Computed values

compound; space group; theory; result
PtSnBi3; C2/m, #12; r²SCAN+rVV10; states at Fermi level with spin-orbit coupling 0.37 per eV per atom
Ti2Pd8As; Immm, #71; r²SCAN; mean interband ε2 from 800 to 2500 nm 30
HfNb2Cr8Al; R3m, #160; r²SCAN; mean interband ε2 from 800 to 2500 nm 50
Sr2La3Si7; P-62m, #189; r²SCAN; "interband ε2 (0.5 eV) 48; interband ε2 (0.75 eV) 32; interband ε2 (1 eV) 24; interband ε2 (1.25 eV) 21; interband ε2 (1.5 eV) 17; interband ε2 (2 eV) 19"
NaBaRhH6; F-43m, #216; r²SCAN; "elastic constant (C11) 62.8 GPa; elastic constant (C12) 20.7 GPa; elastic constant (C44) 12.7 GPa"
LaNi2AsP; P4/nmm; r²SCAN; "interband ε2 (0.5 eV) 72; interband ε2 (0.75 eV) 41; interband ε2 (1 eV) 21; interband ε2 (1.25 eV) 19; interband ε2 (1.5 eV) 16; interband ε2 (2 eV) 14"
Am3Bi; P63/mmc, #194; r²SCAN+rVV10; "colour CIELAB (L*) 75; colour CIELAB (a*) 1; colour CIELAB (b*) 2; colour CIELAB (C*) 2"
CrTeSe4; P2/m, #10; r²SCAN+rVV10; bulk modulus 36 GPa
CsCa(NO2)3; R3, #146; r²SCAN; distance to the next valence band 0.07 eV
C2H7AgN6O; P21/c, #14; r²SCAN+rVV10 shifted to the HSE06 gap; "refractive index at long wavelengths 1.76; electronic permittivity 3.11; refractive index at 589 nm 1.80; birefringence at long wavelengths 0.223; birefringence at 589 nm 0.238; Abbe number 35"
KCl2; C2/m, #12; HSE06; "calculated least direct gap 3.72 eV; calculated band gap with spin-orbit coupling 3.71 eV"
Zr2Ir5Sn; Pbam, #55; r²SCAN; states at the Fermi level 0.34 per eV per atom
ScTi5Ru6; Immm; r²SCAN; "reflectance (450 nm) 60 %; reflectance (550 nm) 59 %; reflectance (633 nm) 59 %; reflectance (650 nm) 59 %"
MnNbTe5; P21/m, #11; r²SCAN+rVV10; magnetic moment 0.56 μB per atom
Ca5Bi3O12; P-62m, #189; r²SCAN; "field gradient Vzz (Bi) 30.2 ×10²¹ V/m²; field gradient's asymmetry (Bi) 0.88; quadrupole coupling size (Bi) 308 MHz; highest NQR line (Bi) 48.0 MHz"
Au2TiTe3; C2/m, #12; r²SCAN+SOC; "valence spin splitting 0.00 meV; valence spin splitting coefficient α 0.00 eV Å; conduction spin splitting 0.00 meV; conduction spin splitting coefficient α 0.00 eV Å"